Calculated properties

[rev-vdW-DF2] NiCp2 adsorbed on Ru(0001), with a quarter layer of O in hcp hollows (2×2), associative (non-dissociative) adsorption at 0.99 nm⁻² (remark: partly dissociated, with a bond stretched by over 18%): shortest Ni(adsorbate)-O(surface) bond length = 1.91 Å